bare Pt(111), O atom (bonded to H, and to 2 Pt of the surface) of intact adsorbed OH, coverage 0.94 per nm² by PBEsol ΔSCF on r2SCAN+rVV10 geometries (remark: not checked against measurements) → work-function-corrected O 1s binding energy shift vs. O with 2 bonded H neighbours in H2O vapour (Φ of the adsorbate-free surface added) -3.47 eV
amorphous Al2O3 film on a β-Ga2O3(-201) substrate, O atom (bonded to 3 Ga at 1.86 to 2.05 Å; 2.1 Å from the defect's centre; 1.6 Å into the β-Ga2O3 from the interface) at an O vacancy (charge +2; 3.1 Å into the β-Ga2O3 from the interface) in a stack by PBEsol ΔSCF on HSE06 geometries (remark: atoms' shifts narrowly missed their lab check; one small model of the interface; the glass has partly ordered) → O 1s binding energy shift with respect to the same atom without the defect 0.85 eV, O 1s initial-state shift referenced to the same atom without the defect 0.87 eV, final-state (screening) contribution to the O 1s binding energy shift relative to the same atom in the defect-free structure -0.02 eV
monoclinic ZrO2(010) sandwiched between TiN(001) electrodes with an excess of 5.5 O atoms/nm², O atom (bonded to 2 Ti at 1.94 to 2.07 Å and 1 Zr at 2.01 Å; 2.7 Å from the defect's centre; 1.7 Å into the monoclinic ZrO2(010) from the electrode's outer plane) at F on O's site (2.0 Å into the monoclinic ZrO2(010) from the electrode's outer plane) in a stack by PBEsol ΔSCF on r2SCAN geometries (remark: atoms' shifts narrowly missed their lab check; one small model of the interface) → O 1s binding energy shift with respect to the same atom without the defect 0.11 eV, O 1s initial-state shift referenced to the same atom without the defect 0.10 eV, final-state (screening) contribution to the O 1s binding energy shift relative to the same atom in the defect-free structure 0.01 eV
bilayer of a-Al2O3 on top of a-InGaZnO4, O atom (bonded to 3 Al at 1.80 to 1.98 Å; 4.7 Å from the defect's centre; 1.2 Å into the amorphous Al2O3 from the interface) at an O vacancy (charge +2; 2.0 Å into the amorphous Al2O3 from the interface) in a stack by HSE06 ΔSCF (remark: atoms' shifts narrowly missed their lab check; one small model of the interface; includes a wider rearrangement of the stack; not converged with the cell's size) → ΔE_B(O 1s) referenced to the average line position inside the a-Al2O3 layer without the defect 0.76 eV